Calculated properties

According to r²SCAN+rVV10, the (101) tetragonal In4As3S surface (I-42m) has a surface energy per unit area of 0.44 J/m2.
According to r²SCAN, the (100) rock salt zirconium nitride surface has an electron work function of 2.16 eV. In the lab, ZrN (Fm-3m) shows a work function of 3.9 eV.
At the RPBE level, the (001) surface of Y2AlGe (Amm2) shows a ΔE_O (RPBE) of -1.86 eV, a CO adsorption energy using the revised PBE functional of Hammer, Hansen and Nørskov of -1.13 eV and a RPBE adsorption energy difference ΔE_O − ΔE_CO of -0.73 eV.
According to r²SCAN+U, monoclinic MgV3O9 (C2/c) has a rigidity modulus of 18 GPa and an elastic modulus (E) of 44 GPa.
At the r²SCAN+rVV10 level, tetragonal CuGa3As2Te2 (P-4m2) shows a formation energy of the most stable exchange antisite pair of 0.67 eV.
At the r²SCAN+rVV10 level, La2MgNiO6 (R-3) shows an atomic volume of 11.3 Å³ per atom.
At the r²SCAN level, triclinic ordered ZrGe0.125Si0.875 (P-1) shows a magnetization M of 0.00 μB/atom.
According to r²SCAN, the (01-15) rhombohedral CuHf4N3 surface (R-3m) (remark: perhaps lowered by a distortion) has a surface energy per unit area of 1.86 J/m2.